Computed values

Q: What does r²SCAN give for Na3Ce2YS6 (C2/m)?
A: The mean Bader charge (Na) is 0.87 e, the mean Bader charge (Ce) is 1.88 e, the mean Bader charge (Y) is 2.04 e and the mean Bader charge (S) is -1.40 e.

Task: estimate the r²SCAN result for LaLuO2 (R-3m).
Answer: mean Bader charge (La) 0.93 e, mean Bader charge (Lu) 2.03 e and mean Bader charge (O) -1.48 e

Task: estimate the r²SCAN result for K2LiIrF6 (Fm-3m).
Answer: mean Bader charge (K) 0.90 e, mean Bader charge (Li) 0.93 e, mean Bader charge (Ir) 1.69 e and mean Bader charge (F) -0.74 e

Task: estimate the r²SCAN result for YNi2Al (P6_3/mmc).
Answer: mean Bader charge (Y) 1.67 e, mean Bader charge (Ni) -1.57 e and mean Bader charge (Al) 1.47 e

Q: What does r2SCAN+rVV10 give for C14H16N4S2Si (P-1)?
A: The mean Bader charge (N) is -1.46 e, the mean Bader charge (H) is 0.03 e, the mean Bader charge (Si) is 3.01 e, the mean Bader charge (C) is 0.17 e and the mean Bader charge (S) is -0.07 e.

Task: estimate the r2SCAN+U result for PrMn7O12 (C2/m).
Answer: mean Bader charge (Pr) 2.24 e, mean Bader charge (Mn) 1.81 e and mean Bader charge (O) -1.24 e

Task: estimate the r²SCAN result for Ho3Ir (Pnma).
Answer: mean Bader charge (Ho) 0.97 e and mean Bader charge (Ir) -2.90 e

Q: What does r²SCAN give for Ti2Pt9Cu (P4/mmm)?
A: The mean Bader charge (Ti) is 1.70 e, the mean Bader charge (Pt) is -0.43 e and the mean Bader charge (Cu) is 0.45 e.

Q: What does r2SCAN+rVV10 give for Ca(XeF2)4(AsF6)2 (P2_1)?
A: The mean Bader charge (Ca) is 1.73 e, the mean Bader charge (As) is 3.26 e, the mean Bader charge (Xe) is 1.29 e and the mean Bader charge (F) is -0.67 e.

Q: What does r2SCAN+U give for Sr2ErCu2GaO7 (Ima2)?
A: The mean Bader charge (Sr) is 1.61 e, the mean Bader charge (Er) is 2.20 e, the mean Bader charge (Cu) is 1.10 e, the mean Bader charge (Ga) is 1.84 e and the mean Bader charge (O) is -1.35 e.

Task: estimate the r²SCAN result for NaBaIr (R-3m).
Answer: mean Bader charge (Na) -0.16 e, mean Bader charge (Ba) 1.07 e and mean Bader charge (Ir) -0.92 e

Task: estimate the r2SCAN+rVV10 result for C15H15NO5 (P-1).
Answer: mean Bader charge (C) 0.41 e, mean Bader charge (H) 0.08 e, mean Bader charge (O) -1.20 e and mean Bader charge (N) -1.27 e

Q: What does r²SCAN give for BaPt(BO3)2 (R-3)?
A: The mean Bader charge (Ba) is 1.68 e, the mean Bader charge (Pt) is 1.75 e, the mean Bader charge (B) is 2.41 e and the mean Bader charge (O) is -1.37 e.

Task: estimate the r2SCAN+rVV10 result for C6H6Cl3N3O2 (P2_1/c).
Answer: mean Bader charge (C) 0.84 e, mean Bader charge (H) 0.33 e, mean Bader charge (O) -1.26 e, mean Bader charge (N) -1.32 e and mean Bader charge (Cl) -0.18 e

Q: What does r2SCAN+rVV10 give for C4H7N9 (P2_1/c)?
A: The mean Bader charge (C) is 0.95 e, the mean Bader charge (H) is 0.16 e and the mean Bader charge (N) is -0.54 e.

Q: What does r2SCAN+U give for CsCe2Br7 (Pnma)?
A: The mean Bader charge (Cs) is 0.88 e, the mean Bader charge (Ce) is 2.00 e and the mean Bader charge (Br) is -0.70 e.